DFT results

[PBEsol + Landauer transport] asymmetric (2 -3 5)/(-1 0 -1) boundary between MnP-type NiSi grains misoriented by 104° with oxygen in interstitial boundary sites, site ranked 3 of 156 from the most stable by a learned potential, 0.79 solute atoms per nm² (remark: the same calculation in r2SCAN missed its lab check on pure metals' clean boundaries; the solute changed the boundary's structure; may depend on the cell's size; may not be converged): solute contribution to the specific grain boundary resistance = -0.191 fΩ m², specific resistance = 1.66 fΩ m², average electron reflection coefficient, incident from the (2 -3 5) grain = 48.2 %, average electron reflection coefficient, incident from the (-1 0 -1) grain = 52.1 %, conductance per area from the Landauer formula = 0.3025 ×10¹⁵ S/m²
[PBEsol + Landauer transport] Zn at the (10-11)[1-210] symmetric tilt grain boundary in hcp Ru, substituting for Ru, 2.53 solute atoms per nm² (remark: the same calculation in r2SCAN missed its lab check on pure metals' clean boundaries; may not be converged): solute contribution to the specific grain boundary resistance = 0.265 fΩ m², specific resistance = 0.549 fΩ m², average electron reflection coefficient = 47.0 %, conductance per area from the Landauer formula = 0.8564 ×10¹⁵ S/m²